Computed values

Formula, System, Functional, "Average N–Si bond length (3 bonds of the defect N, 64-site supercell, single k-point) [Å]"
Si, "substitutional nitrogen dopant (N_Si), charge -1, C3v symmetry", PBEsol at r2SCAN's lattice, 1.841